Within r2SCAN meta-GGA, ReNiB [Pnma] (spin-unpolarized) is found to have an energy of formation of -0.25 eV per atom.
Within HSE06 hybrid DFT, brown phase BaNd₂CuO₅ (remark: 4f levels left out) is found to have a calculated least direct gap of 3.85 eV.
Within r2SCAN meta-GGA, Sc2RhIr4AlB2 [P4/mbm] is found to have a density of 12.73 g/cm³, an energy above competing phases of -4 meV/atom, a cohesive energy of 6.81 eV/atom and a states at Fermi level of 0.15 per eV per atom.
Ag₃CuVO₄ [P1̄] was studied in r²SCAN+rVV10, where its energy of formation equals -1.10 eV per atom.
Within PBEsol, Reuss's bound at 300 K, Cs₄KF₅ [R3̄m] is found to have a Reuss bulk modulus at 300 K by PBEsol of 22 GPa.
Within r²SCAN+rVV10, Li2SiTeO6 [R3] is found to have a density of 5.06 g/cm³ and a cohesive energy of 4.80 eV/atom.
Within HSE06 hybrid DFT, WSe₃Br₆ [R3̄] is found to have a calculated band gap of 0.94 eV.
Within r²SCAN+U, Mn₁₈VO₂₀ [P4̄2m] is found to have a density of 4.30 g/cm³ and an energy above competing phases of 33 meV/atom.